RPBE on r2SCAN geometries run on Ta-for-Ru substitution in amorphous Ru46W28N26, site-averaged (remark: not checked against measurements; a learned potential made the glass; only 2 sites gave a value) finished: substitution energy (against bulk Ta and bulk Ru) = -1.35 eV
RPBE on rescaled rev-vdW-DF2 geometries run on substitutional Rh at a site 2.5 Å below the Cu(110) surface (remark: the same calculation in rev-vdW-DF2 missed its lab check on pure metals) finished: substitution energy (Rh taken from solid Rh, Cu returned to solid Cu) = 0.09 eV, segregation energy (from the like site 3.7 Å deep, negative if this site is favored) = 0.17 eV
RPBE on rescaled rev-vdW-DF2 geometries run on Sn in place of one Ti atom 2.8 Å below the Si/Ti-terminated C54-TiSi2(131) surface, axes a < b < c (remark: the same calculation in rev-vdW-DF2 missed its lab check on pure metals) finished: substitution energy (Sn taken from solid α-Sn, Ti returned to solid Ti) = 4.17 eV, segregation energy (from the like site 4.6 Å deep, negative if this site is favored) = 0.10 eV
rev-vdW-DF2 run on Sc in place of one Co atom 0.1 Å below the Co/Si-terminated CoSi(100) surface, Sc relaxes off the site (remark: this method missed its lab check on pure metals; the clean slab may be magnetic) finished: substitution energy (Sc taken from solid Sc, Co returned to ferromagnetic solid Co) = -0.38 eV